First-principles data

α-quartz silicon(IV) oxide [P3221], complex formed by a native O interstitial and substitutional Ge on the Si site, charge +2, spin 1, about C1 symmetry, nucleus: O with 1 O at 1.22 Å, part of the defect and with the most spin by HSE06 => isotropic ¹⁷O HFCC -38.8 MHz, anisotropic ¹⁷O hyperfine coupling constant b (A∥ = a + 2b) 56.0 MHz, ¹⁷O quadrupole coupling constant -7.95 MHz, electric field gradient asymmetry parameter 0.37, site spin magnetisation (Voronoi-cell integration) 1.176 electrons, site-projected net spin of s character (PAW sphere) 0.016 electrons
m-hafnium(IV) oxide, O vacancy, charge -1, spin 1/2, on the O site with 4 Hf at a mean 2.20 Å, about C1 symmetry, nucleus: O with 3 Hf at 2.02 to 2.10 Å, 2.08 Å from the atom with the most spin by DD-PBE0 on HSE06 geometries => isotropic ¹⁷O HFCC -3.63 MHz, anisotropic ¹⁷O hyperfine coupling constant b (A∥ = a + 2b) -3.04 MHz, ¹⁷O quadrupole coupling constant 1.00 MHz, site spin magnetisation (Voronoi-cell integration) 0.050 electrons